crystal; space group; functional; E_f [eV per atom]
tetragonal Pt8V; No. 139; r2SCAN+rVV10; -0.3
cubic HfOS; No. 198; r2SCAN; -2.8